crystal, space group, method, density [g cm⁻³], average nearest-neighbor distance [Å], unit cell dimension a [Å], unit cell dimension b [Å], cell parameter along the c axis [Å], conventional-cell β [degrees], experiment
hafnium titanate, "Pc, No. 7", PBEsol, 7.458, 1.914, 4.942, 4.957, 5.314, 96.78, HfTiO4 (Pbcn): density = 7.21 g/cm³